DFT results

[r2SCAN] CuGd₂KS₄ [#63]: average QTAIM atomic volume of K = 20.3 Å3, average QTAIM atomic volume of Gd = 16.6 Å3, average QTAIM atomic volume of Cu = 13.6 Å3, average QTAIM atomic volume of S = 29.8 Å3
[r2SCAN] AlCuNbNi [#216]: average QTAIM atomic volume of Nb = 14.0 Å3, average QTAIM atomic volume of Ni = 16.4 Å3, average QTAIM atomic volume of Cu = 15.3 Å3, average QTAIM atomic volume of Al = 8.4 Å3
[r2SCAN] LiTiCoSi [F-43m]: average QTAIM atomic volume of Li = 2.7 Å3, average QTAIM atomic volume of Ti = 10.2 Å3, average QTAIM atomic volume of Co = 15.6 Å3, average QTAIM atomic volume of Si = 17.8 Å3
[r2SCAN+rVV10] AgBaS₂ [#123]: average QTAIM atomic volume of Ag = 22.4 Å3, average QTAIM atomic volume of Ba = 25.8 Å3, average QTAIM atomic volume of S = 27.3 Å3
[r2SCAN] HfNbV₄ [#216]: average QTAIM atomic volume of Hf = 15.5 Å3, average QTAIM atomic volume of Nb = 18.6 Å3, average QTAIM atomic volume of V = 14.9 Å3
[r2SCAN] CrN₄Sr₃ [#62]: average QTAIM atomic volume of Sr = 17.0 Å3, average QTAIM atomic volume of Cr = 7.6 Å3, average QTAIM atomic volume of N = 16.7 Å3
[r2SCAN] As₂C₂MnTi₃ [#156]: average QTAIM atomic volume of Ti = 8.9 Å3, average QTAIM atomic volume of Mn = 9.2 Å3, average QTAIM atomic volume of C = 12.9 Å3, average QTAIM atomic volume of As = 20.3 Å3
[r2SCAN] Sr2InAlS5 [Cmc21]: average QTAIM atomic volume of Sr = 18.7 Å3, average QTAIM atomic volume of In = 15.6 Å3, average QTAIM atomic volume of Al = 5.2 Å3, average QTAIM atomic volume of S = 30.4 Å3
[r2SCAN+rVV10] C₆H₆ClCuNO₃ [#2]: average QTAIM atomic volume of N = 12.2 Å3, average QTAIM atomic volume of H = 4.6 Å3, average QTAIM atomic volume of Cu = 10.2 Å3, average QTAIM atomic volume of C = 9.5 Å3, average QTAIM atomic volume of O = 15.7 Å3, average QTAIM atomic volume of Cl = 26.6 Å3
[r2SCAN] BaCu₂Zn₂ [#15]: average QTAIM atomic volume of Ba = 28.4 Å3, average QTAIM atomic volume of Cu = 18.4 Å3, average QTAIM atomic volume of Zn = 20.4 Å3
[r2SCAN+U] H₂Li₃O₉P₂V [#12]: average QTAIM atomic volume of Li = 3.4 Å3, average QTAIM atomic volume of V = 7.8 Å3, average QTAIM atomic volume of H = 1.5 Å3, average QTAIM atomic volume of P = 2.8 Å3, average QTAIM atomic volume of O = 15.8 Å3
[r2SCAN+rVV10] NH4Sc(NH3)F4 [C2]: average QTAIM atomic volume of Sc = 8.2 Å3, average QTAIM atomic volume of N = 14.9 Å3, average QTAIM atomic volume of H = 2.7 Å3, average QTAIM atomic volume of F = 15.5 Å3
[r2SCAN] CuMoRh [#44]: average QTAIM atomic volume of Mo = 13.6 Å3, average QTAIM atomic volume of Rh = 15.6 Å3, average QTAIM atomic volume of Cu = 11.5 Å3
[r2SCAN+rVV10] AgBa₃N [#194]: average QTAIM atomic volume of Ba = 32.1 Å3, average QTAIM atomic volume of Ag = 53.9 Å3, average QTAIM atomic volume of N = 17.1 Å3
[r2SCAN+rVV10] BiCsRbTl [#44]: average QTAIM atomic volume of Cs = 40.6 Å3, average QTAIM atomic volume of Rb = 32.4 Å3, average QTAIM atomic volume of Tl = 44.1 Å3, average QTAIM atomic volume of Bi = 56.2 Å3
[r2SCAN+U+rVV10] Al₂Cl₈V [#15]: average QTAIM atomic volume of Al = 4.6 Å3, average QTAIM atomic volume of V = 11.5 Å3, average QTAIM atomic volume of Cl = 31.8 Å3
[r2SCAN+rVV10] AgK₂S₄V [#70]: average QTAIM atomic volume of K = 21.3 Å3, average QTAIM atomic volume of Ag = 21.6 Å3, average QTAIM atomic volume of V = 9.5 Å3, average QTAIM atomic volume of S = 32.2 Å3
[r2SCAN+U] Mo₂O₈U [#50]: average QTAIM atomic volume of U = 15.1 Å3, average QTAIM atomic volume of Mo = 9.5 Å3, average QTAIM atomic volume of O = 14.6 Å3
[r2SCAN] F₆O₉Si₂TiY₄ [#63]: average QTAIM atomic volume of Y = 12.1 Å3, average QTAIM atomic volume of Ti = 6.7 Å3, average QTAIM atomic volume of Si = 2.8 Å3, average QTAIM atomic volume of O = 14.6 Å3, average QTAIM atomic volume of F = 14.3 Å3
[r2SCAN] Cu₃Pd₁₃S₇ [#160]: average QTAIM atomic volume of Cu = 11.8 Å3, average QTAIM atomic volume of Pd = 15.8 Å3, average QTAIM atomic volume of S = 16.2 Å3
[r2SCAN] CeCuGe₂ [#63]: average QTAIM atomic volume of Ce = 21.5 Å3, average QTAIM atomic volume of Cu = 14.5 Å3, average QTAIM atomic volume of Ge = 21.2 Å3
[r2SCAN] CsAg3F6 [P1]: average QTAIM atomic volume of Cs = 30.9 Å3, average QTAIM atomic volume of Ag = 17.7 Å3, average QTAIM atomic volume of F = 14.3 Å3
[r2SCAN+U] KFeAs2O7 [P-1]: average QTAIM atomic volume of K = 20.1 Å3, average QTAIM atomic volume of Fe = 7.6 Å3, average QTAIM atomic volume of As = 7.9 Å3, average QTAIM atomic volume of O = 15.8 Å3
[r2SCAN+rVV10] Cl₆Cs₂TlY [#14]: average QTAIM atomic volume of Cs = 39.5 Å3, average QTAIM atomic volume of Tl = 30.9 Å3, average QTAIM atomic volume of Y = 13.8 Å3, average QTAIM atomic volume of Cl = 35.8 Å3